Calculated properties

crystal  case  method  remark  result
the reaction (CH3)2NNH2* → N(CH3)2* + NH2* on Mo(110) precovered with 4.5 N(CH3)2 per nm²  1.12 nm² cell  RPBE//rev-vdW-DF2  the layer rearranges into a higher form than its reference, and a lower one may exist; any barrier to entering the layer is left out; only an estimate, as no saddle converged  energy of the transition state relative to the gas-phase reactant 1.54 eV
reaction Ru(cod)(CO)3* → Ru(cyclo[CCH2CH2CHCHCH2CH2CH])(CO)3* + H* on Ru(0001) precovered with 7.5 NH per nm²  1.59 nm² cell, cod: 1,5-cyclooctadiene  RPBE//rev-vdW-DF2  the layer has a lower arrangement that the search missed; the barrier may be too high, as the path starts above the reactants' lowest state; the saddle has no imaginary mode on a rigid slab  energy of the transition state relative to the gas-phase reactant 1.46 eV; energy of the transition state less that on the clean surface, both relative to the gas 2.12 eV
dissociation step Si2H6(ad) → 2 SiH3(ad) on Ir(111) initially covered with 3.1 × 10¹⁴ acac per cm²  1.61 nm² cell, acac: acetylacetonate  r2SCAN+rVV10//rev-vdW-DF2  the same calculation in rev-vdW-DF2 missed its lab check on clean surfaces' barriers; the layer has a lower arrangement that the search missed; the layer rearranges into a higher form than its reference, and a lower one may exist; the search may have missed a lower arrangement of the layer; the path may rise further; any barrier to entering the layer is left out; only an estimate, as no saddle converged  energy of the transition state relative to the gas-phase reactant 0.10 eV